{"compound": "HfO2", "space_group": "Pca21", "system": "Sc on Hf's site next to Ta on Hf's site, charge +1, spin 1/2, about C1 symmetry, nucleus: O with 2 Hf at 2.02 to 2.12 Å and 1 Sc at 2.14 Å, 2.67 Å from the atom with the most spin", "method": "DD-PBE0 on HSE06 geometries", "remark": "the electron may be partly the host's own", "isotropic ¹⁷O hyperfine coupling a [MHz]": -6.28, "axial ¹⁷O hyperfine coupling b (A∥ = a + 2b) [MHz]": -8.34, "net spin on the atom (in its Voronoi cell) [electrons]": 0.047}
{"compound": "monoclinic gallium(III) oxide", "system": "Ge(Ga)-C(O) pair, charge 0, spin 1/2, on the Ga site with 4 O at a mean 1.84 Å and the O site with 3 Ga at a mean 1.87 Å, about C1 symmetry, nucleus: O with 1 Ge at 1.81 Å and 3 Ga at 2.03 to 2.22 Å, 2.96 Å from the atom with the most spin", "method": "r²SCAN on HSE06 geometries", "remark": "in a test radical the isotropic part was over 25% off the all-electron value", "isotropic ¹⁷O hyperfine coupling a [MHz]": -6.86, "axial ¹⁷O hyperfine coupling b (A∥ = a + 2b) [MHz]": -2.02}
{"compound": "monoclinic zirconium dioxide", "space_group": "P2_1/c, no. 14", "system": "Y(Zr)-Nb(Zr) pair, charge -1, spin 1/2, about C1 symmetry, nucleus: O with 1 Zr at 2.01 Å, 1 Nb at 2.03 Å and 1 Y at 2.29 Å, 2.03 Å from the atom with the most spin", "method": "PBEsol on HSE06 geometries", "isotropic ¹⁷O hyperfine coupling a [MHz]": 4.53, "axial ¹⁷O hyperfine coupling b (A∥ = a + 2b) [MHz]": -3.36, "quadrupole coupling eQVzz/h of ¹⁷O [MHz]": -1.48, "net spin on the atom (in its Voronoi cell) [electrons]": 0.036}
{"compound": "low quartz (silica)", "system": "Cd(Si) defect, charge +2, spin 2, about C2 symmetry, nucleus: O with 1 Si at 1.68 Å and 1 Cd at 2.13 Å, with the most spin, mean of 4 alike", "method": "PBEsol on HSE06 geometries", "remark": "a lower, rearranged state exists; the ground state is unsure", "isotropic ¹⁷O hyperfine coupling a [MHz]": -5.14, "axial ¹⁷O hyperfine coupling b (A∥ = a + 2b) [MHz]": -21.8, "quadrupole coupling eQVzz/h of ¹⁷O [MHz]": -7.86, "net spin on the atom (in its Voronoi cell) [electrons]": 0.679}
{"compound": "magnesium oxide (MgO)", "space_group": "Fm-3m, no. 225", "system": "Cr(Mg) defect, charge 0, spin 2, about D4h symmetry, nucleus: O with 5 Mg at 2.05 to 2.11 Å and 1 Cr at 2.17 Å, 2.17 Å from the atom with the most spin, mean of 4 alike", "method": "PBEsol on HSE06 geometries", "isotropic ¹⁷O hyperfine coupling a [MHz]": -9.93, "axial ¹⁷O hyperfine coupling b (A∥ = a + 2b) [MHz]": -0.45, "quadrupole coupling eQVzz/h of ¹⁷O [MHz]": -0.48, "net spin on the atom (in its Voronoi cell) [electrons]": 0.066}
{"compound": "alpha-Al2O3", "space_group": "R-3c", "system": "Y on Al's site next to interstitial O, charge +2, spin 1, about C1 symmetry, nucleus: O with 3 Al at 1.88 to 2.00 Å and 1 O at 2.16 Å, with the most spin", "method": "DD-PBE0 on HSE06 geometries", "isotropic ¹⁷O hyperfine coupling a [MHz]": -28.9, "axial ¹⁷O hyperfine coupling b (A∥ = a + 2b) [MHz]": -57.3, "quadrupole coupling eQVzz/h of ¹⁷O [MHz]": -11.9, "net spin on the atom (in its Voronoi cell) [electrons]": 0.710}
{"compound": "hafnon (hafnium silicate)", "system": "vanadium incorporated on the hafnium sublattice, charge -1, spin 1, about Cs symmetry, nucleus: O with 1 Si at 1.59 Å and 1 Hf at 2.00 Å, 2.7 Å from the atom with the most spin", "method": "PBEsol on HSE06 geometries", "isotropic ¹⁷O hyperfine coupling a [MHz]": -8.23, "axial ¹⁷O hyperfine coupling b (A∥ = a + 2b) [MHz]": -1.93, "quadrupole coupling eQVzz/h of ¹⁷O [MHz]": -3.18, "net spin on the atom (in its Voronoi cell) [electrons]": 0.026}
{"compound": "HfZrO4", "space_group": "Pc", "system": "Ta on Hf's site next to Y on Zr's site, polar orthorhombic phase, Hf and Zr in alternate (001) planes, charge +1, spin 1/2, about C1 symmetry, nucleus: O with 2 Hf at 2.11 to 2.16 Å, 1 Y at 2.38 Å and 1 O at 2.39 Å, with the most spin", "method": "PBEsol on HSE06 geometries", "remark": "a lower, rearranged state exists", "isotropic ¹⁷O hyperfine coupling a [MHz]": -25.2, "axial ¹⁷O hyperfine coupling b (A∥ = a + 2b) [MHz]": -71.2, "quadrupole coupling eQVzz/h of ¹⁷O [MHz]": -7.11, "net spin on the atom (in its Voronoi cell) [electrons]": 0.470}